First-principles data

Task: estimate the DFT (r2SCAN) result for ZnMnAsO [P4/nmm] (remark: doubtful).
Answer: near-Fermi-level density of states (DOS, window half-width ≈ 0.4 eV) 0.326 states/eV per atom

Q: What does PET-OMat-S (machine-learned potential) give for Bi substituting for Te (next to 4 Cd) in PbCd3Se2Te2 [Cm] (1 in 8)?
A: The substitutional energy is 1.5 eV.

Q: What does DFT (r2SCAN) give for the (001) facet of Ta$_{3}$Au$_{2}$ [I4/mmm, tetragonal] (slab thickness = 15.2 Å)?
A: The work function is 4.9 eV.

Task: estimate the hybrid DFT (HSE06) result for In$_{4}$GaAsSb$_{4}$ [R3m, rhombohedral].
Answer: near-Fermi-level density of states (DOS, window half-width ≈ 0.4 eV) 0.044 states/eV per atom

Task: estimate the r²SCAN+SOC result for a Pb-on-Ag substitution (next to 8 Ag, 3 Mg and 1 Y) in MgYAg$_{6}$ [C2/m, monoclinic] (4.17% Pb substitution).
Answer: near-Fermi-level density of states (DOS, window half-width ≈ 0.4 eV) 0.353 states/eV per atom

Q: What does optB88-vdW give for a neutral missing Hf atom (6-fold site) in Hf$_{5}$AlSn$_{2}$ [C2/c, monoclinic] (supercell size: 32 atoms)?
A: The near-Fermi-level density of states (DOS, window half-width ≈ 0.4 eV) is 0.930 states/eV per atom.

Task: estimate the DFT (PBEsol) result for a F-on-O substitution in anti-ThCr2Si2-type La$_{2}$BiO$_{2}$ (1 in every 10 substituted).
Answer: substitutional energy -0.3 eV

Task: estimate the r²SCAN+SOC result for the (010) facet of BaCuBiSe$_{3}$ [P2$_{1}$/m, monoclinic] (slab thickness = 4.2 Å).
Answer: EA 3.1 eV

Task: estimate the DFT (PBEsol) result for Heusler TbPd2Sn(110) (4.7 Å film).
Answer: surface energy 1.0 J/m2

Q: What does DFT (PBEsol) give for a H-on-O substitution (site 1 of 4) in GeTi$_{3}$O$_{8}$ [P2/m, monoclinic] (6.25% H substitution) (remark: doubtful: the moment doesn't fit the electron count, so bands are partly filled on this k-mesh)?
A: The computed largest energy gap near the Fermi level is 1.710 eV and the computed energy of the lowest unoccupied state relative to the highest occupied state is 0.000 eV.

Q: What does DFT (r2SCAN) give for a neutral Rh vacancy in Hf2RhAu3 [P4mm] (24-atom cell, from the pure elements)?
A: The formation enthalpy is 1.8 eV.

Q: What does LDA (VWN) give for tetragonal TiRh?
A: The near-Fermi-level density of states (DOS, window half-width ≈ 0.4 eV) is 1.183 states/eV per atom.